Calculated properties

- monoclinic Zr₃SiO₈ in P2/m: LAK (remark: doubtful: it includes the strain energy of another functional's geometry) formation energy from the elements -3.41 eV per atom
- rhombohedral Zr₃VC₂N₂ in R3m: PET-OMAD-S (machine-learned potential) bulk modulus 238 GPa
- orthorhombic CoNi₂Si₆ in Immm, +3% uniaxial strain along [100]: GFN1-xTB (tight binding) ΔE vs. the undeformed cell 3.008 meV per atom, stress along the uniaxial loading direction (positive for tension) 2.311 GPa
- orthorhombic InGa₂AlP₄ in Amm2, -1% biaxial strain in the (100) plane: PBEsol (remark: without LO-TO splitting) highest optical phonon frequency at Γ 422 1/cm
- orthorhombic Mo₂RuCuAl₈ in Pmm2, +2% biaxial strain in the (001) plane: r2SCAN average DOS within approximately ±0.4 eV of the Fermi level 0.449 states/eV per atom, ΔE vs. the undeformed cell 13.08 meV per atom, half-trace of the in-plane stress tensor (compression negative) 5.680 GPa
- orthorhombic PtSn₄ in Ccce: LDA formation energy from the elements -0.32 eV per atom
- tetragonal KAg₂PS₄ in I-42m, at 2 GPa: PBEsol (remark: without LO-TO splitting) highest optical phonon frequency at Γ 530 1/cm
- tetragonal Pb₂ZnSSe₂ in I-4m2, on the lattice of Cd2ZnSSe2: PBE (remark: doubtful: the gap is so narrow that the bands may be inverted) me* 0.41 m_0
- orthorhombic BaMnOF₄ in Fdd2: r2SCAN largest local spin magnetic moment μ_spin 2.680 μ_B
- CdHgBr4 in P-4m2, +0.75% biaxial strain in the (001) plane: PBE+D3(BJ) εzz (z normal to the (001) plane) -1.231 %
- cubic CaPb₃ in Pm-3m: AM05 (remark: without LO-TO splitting) highest optical phonon frequency at Γ 153 1/cm
- normal spinel Mg₂TiO₄ in Fd-3m: PBEsol (remark: doubtful) directionally averaged hole effective mass (harmonic mean) 1.729 m_0